Simulation summary

* low-density a-InGaZnO4 model with ρ = 5.53 g·cm⁻³, In atom (neighbours O at 2.03, 2.08, 2.18 and 2.23 Å; H at 1.94 Å; nearest metal In at 3.06 Å; 1.94 Å from the defect) at an O vacancy holding one H (charge +1; as H on metal; the missing O was bonded to 4 In; nearest metals In at 2.2 Å, In at 2.3 Å, In at 2.5 Å, In at 2.5 Å and Ga at 3.5 Å): r²SCAN (remark: such values missed their lab check, which had only other elements; a learned potential made the glass) C_Q(¹¹⁵In) -239 MHz, quadrupolar asymmetry parameter η_Q 0.85
* amorphous In2O3 (a-In2O3), In atom (bonded to 5 O; 3.90 Å from the defect) at an O vacancy (charge +2; the missing O was bonded to 3 In; nearest metals In at 2.4 Å, In at 2.6 Å, In at 2.8 Å, In at 3.8 Å and In at 3.9 Å): HSE06 on r2SCAN geometries (remark: such values missed their lab check, which had only other elements; a learned potential made the glass) C_Q(¹¹⁵In) -316 MHz